Simulation summary

## β-Si₃N₄(0001) (6.0 NH₂/nm², 6.0 NH/nm²), intact adsorbed ZrCl4, surface coverage 0.67 nm⁻²
r²SCAN on r²SCAN+rVV10 geometries results
shift of the vacuum level by the adsorbate (relative to the adsorbate-free surface): 1.30 eV